Calculated properties

tetragonal AlAg4Sc5 in P4/mmm by PBEsol → volume 19.3 Å³/atom